At the OFR2 level, rhombohedral ordered CdS0.2Se0.4Te0.4 (space group R3m) shows a density of electronic states g(E) within roughly 0.2 eV on either side of the Fermi level of 0.204 states/eV per atom. At the hybrid DFT (HSE06) level, trigonal Ge3S3Se2Te (space group P3m1) shows a density of electronic states g(E) within roughly 0.2 eV on either side of the Fermi level of 0.228 states/eV per atom. According to DFT-LDA, hexagonal SnCN2 (space group P6_3/mmc) has a density of electronic states g(E) within roughly 0.2 eV on either side of the Fermi level of 0.077 states/eV per atom. At the r²SCAN-L level, hexagonal MgZnY (space group P-62m) shows a density of electronic states g(E) within roughly 0.2 eV on either side of the Fermi level of 0.986 states/eV per atom. According to rMS-RPBEl, hexagonal Mn3N (space group P6_322) (remark: not the ground state) has a density of electronic states g(E) within roughly 0.2 eV on either side of the Fermi level of 0.542 states/eV per atom, a spin polarization near the Fermi level of 6.12 % and a largest atomic spin magnetic moment of 2.978 μB. At the MS-B86bl level, tetragonal NbAu (space group P4/nmm) shows a density of electronic states g(E) within roughly 0.2 eV on either side of the Fermi level of 0.820 states/eV per atom and an average Fermi velocity of 4.983 10⁵ m/s. According to LDA+U, trigonal RuCoPbO6 (space group P312) (at 4 GPa) has a density of electronic states g(E) within roughly 0.2 eV on either side of the Fermi level of 0.599 states/eV per atom, a spin polarization near the Fermi level of 23.95 % and a largest atomic spin magnetic moment of 0.623 μB. At the HSEsol level, Sr2TiNbO6 (space group I4/m) (+2% uniaxial strain along [110]) shows a density of electronic states g(E) within roughly 0.2 eV on either side of the Fermi level of 0.190 states/eV per atom. At the TPSS level, VSe (space group P63/mmc) (-2.4% biaxial strain in the (0001) plane, other dimensions held) (remark: not the ground state) shows a density of electronic states g(E) within roughly 0.2 eV on either side of the Fermi level of 0.706 states/eV per atom, an average Fermi velocity of 2.666 10⁵ m/s, a spin polarization near the Fermi level of 44.40 % and a largest atomic spin magnetic moment of 2.280 μB. According to DFT (PBEsol), NiAuPb2 (space group P-3m1) (-1.2% biaxial strain in the (10-10) plane) has a density of electronic states g(E) within roughly 0.2 eV on either side of the Fermi level of 0.552 states/eV per atom, an average Fermi velocity of 6.966 10⁵ m/s, a strain energy Es of 2.497 meV per atom and a mean in-plane stress (negative in compression) of -1.529 GPa. At the DFT (r2SCAN) level, orthorhombic Ru2AgCu3 (space group Amm2) (at 6 GPa) shows a density of electronic states g(E) within roughly 0.2 eV on either side of the Fermi level of 1.089 states/eV per atom. According to DFT (PBEsol), cubic Zn4OTe3 (space group P-43m) ((001) plane strained biaxially by +3%, remaining dimensions unchanged) has a density of electronic states g(E) within roughly 0.2 eV on either side of the Fermi level of 0.253 states/eV per atom, a strain energy Es of 15.84 meV per atom and a mean in-plane stress (negative in compression) of 3.485 GPa.